1. Ta at the Σ9 (114)[1-10] symmetric tilt grain boundary in bcc W, substituting for W, 2.35 solute atoms per nm²: LAK + Landauer transport (remark: the same calculation in r2SCAN missed its lab check on pure metals' clean boundaries; may not be converged) added area-specific resistance vs. the undoped boundary -0.060 fΩ m², ASR (area-specific resistance) 1.49 fΩ m², mean electron reflection probability 53.2 %, areal Landauer conductance 0.3579 ×10¹⁵ S/m²
2. ZnO, Rh at the Zn position (RhZn), charge state 0, 3 unpaired spins: DFT-PBEsol Rh–O distance to the 4 nearest O neighbors 2.11 angstrom, Rh–O bond-stretching stiffness for each of the 4 O atoms closest to Rh 5.7 eV/Å²